Computed values

formula, space group, system, theory, work function [eV]
(100)-oriented AuHf2Rh2 surface, P4/mbm, 11.0 Å thick film, optB88-vdW, 3.70